Simulation summary

- Sn₂SiGe₃ (No. 1), neutral Vac_Si (next to 2 Ge and 2 Sn), 24-atom supercell, elemental reference states: r2SCAN (remark: doubtful) E_form 1.72 eV
- Ba2ScPbO6 (Fm-3m), neutral H interstitial, 40-atom cell, from the pure elements: r2SCAN E_form -2.02 eV
- Sr3Ag2Zn2P4 (P-3m1), neutral P vacancy (4-fold site), 33-atom cell, from the pure elements: optPBE-vdW (remark: doubtful: it includes the strain energy of another functional's geometry) E_form 2.73 eV
- Pt₄Pd₃Ni (No. 12), neutral Pd_Pt (next to 1 Ni, 7 Pd and 4 Pt), 32-atom supercell, elemental reference states: r2SCAN E_form 0.02 eV
- WMo₃Se₆Te₂ (No. 187), neutral Xeᵢ, 36-atom supercell, elemental reference states: rVV10 E_form 3.04 eV
- Ta3Nb2Mo2P7 (P3m1), neutral P vacancy (site 6 of 7), 42-atom cell, from the pure elements: vdW-DF3-opt1 (remark: doubtful: it includes the strain energy of another functional's geometry) E_form 4.42 eV
- Ag₂AlTe₃ (No. 9), neutral Ag_Al, 36-atom supercell, elemental reference states: PBEsol E_form 1.68 eV
- TaW5Mo2 (Pbam), neutral W vacancy (site 1 of 3), 32-atom cell, from the pure elements: PET-MAD-S 1.6 (machine-learned potential) E_form 3.65 eV
- W₂TiMoS₈ (No. 156), neutral W_Ti, 48-atom supercell, elemental reference states: HSE06+D3(BJ) (remark: doubtful: it includes the strain energy of another functional's geometry) E_form 2.15 eV
- La₂Ir₃NiP₄ (No. 115), neutral Vac_Ir (5-fold site), 40-atom supercell, elemental reference states: r2SCAN E_form 1.86 eV
- BaGa₃Si (No. 107), neutral Si_Ga (4-fold site), 45-atom supercell, elemental reference states: HSE06 (remark: doubtful: it includes the strain energy of another functional's geometry) E_form 0.71 eV
- MgCd2ZnO4 (Cm), neutral Cd vacancy (site 4 of 4), 32-atom cell, from the pure elements: PBEsol E_form 4.95 eV
- Sc2CrSbO8 (Cmmm), neutral Sc vacancy, 24-atom cell, from the pure elements: LDA (remark: doubtful: it includes the strain energy of another functional's geometry) E_form 12.80 eV
- Sr₂Au₃Al₄Sb (No. 115), neutral Hᵢ, 30-atom supercell, elemental reference states: PBEsol E_form 0.03 eV
- HfTa7C8 (P2/m), neutral Ta vacancy (site 1 of 5), 32-atom cell, from the pure elements: HSE06 (remark: doubtful: it includes the strain energy of another functional's geometry) E_form 4.71 eV
- LiAgAl₂Se₄ (No. 82), neutral Vac_Al (site 2 of 2), 32-atom supercell, elemental reference states: MS0 (remark: doubtful: it includes the strain energy of another functional's geometry) E_form 5.31 eV
- Pd₁₂In₃Sb (No. 123), neutral Vac_In (site 2 of 2), 32-atom supercell, elemental reference states: r2SCAN+SOC E_form 3.47 eV
- RbAgInCl₆ (No. 5), neutral Inᵢ, 27-atom supercell, elemental reference states: HSE06 (remark: doubtful: it includes the strain energy of another functional's geometry) E_form -6.04 eV
- MgMoRh₂ (No. 123), neutral Mg_Mo, 32-atom supercell, elemental reference states: HSE06 (remark: doubtful: it includes the strain energy of another functional's geometry) E_form -0.30 eV
- Mo₁₀Si₅P (No. 5), neutral Mo_Si (next to 10 Mo), 32-atom supercell, elemental reference states: r2SCAN+D3(BJ)-ATM E_form 1.98 eV
- Mg2ZrO4 (Fd-3m), neutral Mg-on-Zr antisite, 28-atom cell, from the pure elements: MACE-MPA-0 (machine-learned potential) E_form 5.79 eV
- Cd₅Hg₂S₆Se (No. 44), neutral S_Hg (next to 4 S), 28-atom supercell, elemental reference states: r2SCAN (remark: doubtful: the cell, or its vacuum, may be too small for this result) E_form 1.83 eV
- Ru₂NiAgAl₆ (No. 38), neutral Vac_Ru (next to 9 Al, 1 Ni and 4 Ru), 30-atom supercell, elemental reference states: WC (remark: doubtful: it includes the strain energy of another functional's geometry) E_form 2.07 eV
- Hf₅Pt₃ (No. 140), neutral Vac_Pt (8-fold site), in the hafnium-rich limit, using a cell of 32 atoms: r2SCAN E_form 2.40 eV
- TiMo3Te8 (Pmm2), neutral Mo-on-Te antisite (site 4 of 4), 24-atom cell, from the pure elements: r2SCAN+rVV10+SOC (remark: doubtful: it includes the strain energy of another functional's geometry) E_form 4.20 eV
- In₇GaP₄As₄ (No. 25), neutral In_P (next to 1 Ga and 3 In), 32-atom supercell, elemental reference states: HSE06 (remark: doubtful: it includes the strain energy of another functional's geometry) E_form 2.78 eV
- GaBAs₂ (No. 156), neutral Vac_Ga (site 1 of 3), 48-atom supercell, elemental reference states: SCAN (remark: doubtful: it includes the strain energy of another functional's geometry) E_form 1.75 eV
- K₂ZnTe₂ (No. 15), neutral Te_Zn, 30-atom supercell, elemental reference states: r2SCAN E_form 2.31 eV
- Zr₃Co₂PdAl₃ (No. 157), neutral Vac_Al, 27-atom supercell, elemental reference states: LDA (remark: doubtful: it includes the strain energy of another functional's geometry) E_form 2.81 eV
- RbHg₂InTe₄ (No. 23), neutral Vac_Rb, 32-atom supercell, elemental reference states: MACE-MPA-0 (machine-learned potential) E_form 2.58 eV
- GeSi₂ (No. 69), neutral Vac_Ge (next to 2 Ge and 2 Si), in the silicon-rich limit, using a cell of 60 atoms: SCAN+rVV10 (remark: doubtful: it includes the strain energy of another functional's geometry) E_form 3.52 eV
- Pt3Cu7 (P-1), neutral Pt vacancy (next to 10 Cu and 2 Pt), 30-atom cell, Pt-rich: r2SCAN E_form 1.62 eV